Computed values

gaseous GaCp3⁺ (doublet, rearranged, cation of: tris(cyclopentadienyl)gallium) was studied in ωB97X-D3(BJ), where its Ga Hirshfeld charge equals 0.50 e and its Hirshfeld spin density on Ga equals 0.00.